r²SCAN run on BaCdOPo(112̄0) in #186, 11.1 Å thick finished: valence band maximum below the vacuum level = 4.6 eV
PBEsol run on Y3Ru2Ge4 in C2/m finished: formation enthalpy = -0.8 eV per atom
TASK run on K₂P₃ in #70, neutral P vacancy (site 1 of 2), 40-atom supercell finished: M_tot per cell = 1 μB, largest on-site spin moment = 0.160 μB
SG4 run on GeHfNi(100) in #62, 12.9 Å thick (remark: doubtful: it includes the strain energy of another functional's geometry) finished: γ_surf = 2.6 J/m2
optPBE-vdW run on Sn₂Ta(0001) in #180, 12.3 Å thick finished: E_vac − EF = 4.4 eV
HSE06+D3 run on ordered Sc₂Se₁.₅Te₁.₂₅S₀.₂₅ in #6 finished: density ρ = 4.663 g/cm3, average nearest-neighbor distance ⟨dNN⟩ = 2.704 Å, a-axis lattice constant = 6.844 Å, lattice parameter b = 3.958 Å, cell length c = 19.91 Å, conventional-cell β = 96.75 °
r²SCAN run on La5As4Bi in R-3m, (11-20) surface, 6.5 Å film finished: E_vac − EF = 3.4 eV
HSE06+D3(BJ) run on PtSe₈SnTa₂ in #156 finished: mean density of states in a window of roughly ±0.4 eV centred on EF = 0.245 states/eV per atom
PET-OMat-S (machine-learned potential) run on Sr4Bi2S in I4/mmm finished: cell volume per atom = 39 Å³ per atom
r²SCAN+SOC run on AuGa₂Pt in #26 finished: mean density of states in a window of roughly ±0.4 eV centred on EF = 0.259 states/eV per atom
SOGGA run on Au₂BiIn in #59, Pb-for-In substitution, 1 out of 8 finished: substitutional energy = 0.4 eV
HSE06 run on HfIrNb₂O₈(100) in #65, 10.2 Å thick (remark: doubtful: it includes the strain energy of another functional's geometry) finished: γ_surf = 1.8 J/m2
HSE06 run on CuGaHf₄ in #124, neutral Cu vacancy, 24-atom simulation cell, with respect to the elemental phases (remark: doubtful: it includes the strain energy of another functional's geometry) finished: defect formation energy = 1.0 eV
SevenNet-l3i5 (machine-learned potential) run on Ge₃MgO₁₂Zn₅ in #1 finished: bulk elastic modulus = 107 GPa
HSE06 run on RbCaSb, (100) film, about 11 Å thick, with Mg for the outermost Ca finished: CBM depth below vacuum = 2.5 eV
LDA run on CuNi₃Sn₃(010) in #8, 4.0 Å thick finished: mean density of states in a window of roughly ±0.2 eV centred on EF = 0.945 states/eV per atom
HSE06 run on Cd5ZnS2Se4 in P31m, (10-10) surface, 6.3 Å film finished: calculated band gap = 2.7 eV
HSE06+D3 run on Mo2SSeTe2 in Cm finished: mean layer spacing = 6.856 Å
r²SCAN run on Cl₂KTl(110) in #225, 8.0 Å thick finished: valence band maximum below the vacuum level = 5.9 eV
r²SCAN run on AlCTa₂ MAX phase(112̄0) in #194, 4.6 Å thick (remark: doubtful) finished: mean density of states in a window of roughly ±0.2 eV centred on EF = 0.384 states/eV per atom
PBEsol run on Hf₆MnZn₅ in #71, neutral Hf vacancy (next to 6 Hf, 1 Mn and 7 Zn), 24-atom supercell finished: mean outward relaxation of the nearest neighbours around the defect = -0.137 Å, maximum host-atom displacement = 0.473 Å
SG4 run on Al₂Cu₃Ti₅ in #156 finished: mean density of states in a window of roughly ±0.4 eV centred on EF = 0.858 states/eV per atom
HSE06+D3 run on copper aluminium ditelluride in #6, free-standing 2D crystal, 2-layer (remark: doubtful) finished: valence band maximum below the vacuum level = 5.0 eV
r²SCAN run on Ag₄SrZn in #187, Pd-for-Ag substitution (8-fold site), 1 out of 24 finished: substitutional energy = -0.7 eV